Computed values

BaZn2AgGe [I4mm], on the lattice of BaMg2AgGe by BLYP => near-Fermi-level density of states (DOS, window half-width ≈ 0.2 eV) 0.444 states/eV per atom
Ag1 Cu3 [I4/mmm] by MACE-MPA-0 (machine-learned potential) (remark: without LO-TO splitting) => maximum zone-center phonon frequency (no LO-TO splitting) 206 cm^-1
Co1 Ga2 V1 [P4/mmm] by HSE06 (remark: without LO-TO splitting) => maximum zone-center phonon frequency (no LO-TO splitting) 288 cm^-1
MgCdSeTe [R3m] by r2SCAN => mass density 4.627 g/cm³, ⟨d_NN⟩ 2.685 Å, a-axis lattice constant 4.429 Å, cell length c 21.76 Å, average nearest-neighbor distance at the 4-coordinate Cd site 2.756 Å
As5 B2 Ga4 Sb1 [P3m1] by PBE0 => theoretical electronic band gap 1.1 eV
Bi1 Sc1 Se3 [P2₁/m] by SCAN+rVV10 (remark: doubtful: it includes the strain energy of another functional's geometry) => E_form -1.1 eV/atom
Ca1 F2 [Fm3̄m] by PBEsol => isotropic average of the lattice thermal conductivity tensor at 300 K 8.792 W/m·K, isotopically pure lattice thermal conductivity κ_pure at 300 K, averaged over x, y and z 8.831 W/m·K; vs expt.: thermal conductivity = 9.7 W/(m K)
GaAlNP [P3m1], -0.75% uniaxial strain along [11-20] by r2SCAN => mean strain normal to the load axis 0.188 %
β-cristobalite SiO₂ [I4̄2d], [110]–[001] shear strain: +3% by N12 => strain energy per atom 1.181 meV/atom, shear stress 1.092 GPa
Al1 C1 Sc2 Ti1 [P4/mmm] by HSE12s => theoretical electronic band gap 0.0 eV
TlMgAlCl6 [P312] by PBEsol => min. optical phonon freq. at Γ (imag. as negative) 41.02 cm^-1, average high-frequency dielectric constant 3.150, long-wavelength refractive index n_∞ averaged over polarisation directions 1.775, linear birefringence (e-ray index minus o-ray index) 0.022
L12 Pt3In [Pm-3m], +3.6% uniaxial strain along [001] by r2SCAN (remark: without LO-TO splitting) => maximum zone-center phonon frequency (no LO-TO splitting) 180 cm^-1
Al3 Co2 Ni1 [P4/mmm] by HSE06 (remark: without LO-TO splitting) => maximum zone-center phonon frequency (no LO-TO splitting) 416 cm^-1
Ga1 La1 Se2 [P2₁] by B1WC => theoretical smallest direct gap 1.440 eV
As3 P1 Se6 [Pm] by r2SCAN (remark: doubtful: the gap is so narrow that the bands may be inverted) => m_e* 0.14 m0
Ag5 Sn1 [P6̄2m] by PET-OMat-S (machine-learned potential) => min. optical phonon freq. at Γ (imag. as negative) 53.25 cm^-1
Ag2 Hf1 Ti1 [P4mm] by PBEsol+SOC => theoretical electronic band gap 0.0 eV
Rb1 S4 Tl1 Y2 [P6̄m2] by r2SCAN => hole eff. mass (directional harmonic avg.) 1.025 m0
Sc4In2C [I4/mmm] by MACE-MPA-0 (machine-learned potential) (remark: without LO-TO splitting) => maximum zone-center phonon frequency (no LO-TO splitting) 438 cm^-1
HfZrNb2Ge2 [I4mm] by PET-MAD-S 1.6 (machine-learned potential) => C44 71.74 GPa, ν_H 0.351
C1 Sc8 Si5 [I4̄] by r2SCAN => a-axis lattice constant 7.954 Å, cell length c 8.253 Å, mass density 3.257 g/cm³, ⟨d_NN⟩ 2.548 Å
Ge1 Ir3 Sr2 [R3̄m] by vdW-DF-cx => near-Fermi-level density of states (DOS, window half-width ≈ 0.2 eV) 0.686 states/eV per atom
Mo6 V1 [R3̄m] by r²SCAN+D3(BJ) => mean atomic volume 15 Å³ per atom
NiAs-type MgSe [P6₃/mmc], under biaxial strain of +1.5% in the (0001) plane, other dimensions fixed by HSE06 => theoretical electronic band gap 3.2 eV; vs expt.: unstrained MgSe (zinc blende, F-43m): band gap = 4.05 eV (300 K)